Computed values

r²SCAN predicts that Ni2 Pt3 Y1 in Cmmm (remark: doubtful: it includes the strain energy of another functional's geometry) has an YNi5–YPt5 mixing energy (P6/mmm endmembers as reference) of -97.80 meV per atom.